{"compound": "MnRh2IrO8", "space_group": "Cmmm", "method": "hybrid DFT (HSE06)", "sizes of the largest moments within atomic spheres (Mn) [μB]": 2.67, "sizes of the largest moments within atomic spheres (Ir) [μB]": 0.64, "sizes of the largest moments within atomic spheres (Rh) [μB]": 0.37, "sizes of the largest moments within atomic spheres (O) [μB]": 0.22}
{"compound": "BaSrNi4V4O16", "space_group": "I-4c2", "method": "hybrid DFT (HSE06)", "sizes of the largest moments within atomic spheres (Ni) [μB]": 1.70}
{"compound": "Ca2MnH6", "space_group": "Fm-3m", "method": "hybrid DFT (HSE06)", "sizes of the largest moments within atomic spheres (Mn) [μB]": 0.78}
{"compound": "CoRhAsO6", "space_group": "P-31c", "method": "hybrid DFT (HSE06)", "sizes of the largest moments within atomic spheres (Co) [μB]": 2.77, "sizes of the largest moments within atomic spheres (Rh) [μB]": 0.63, "sizes of the largest moments within atomic spheres (O) [μB]": 0.21}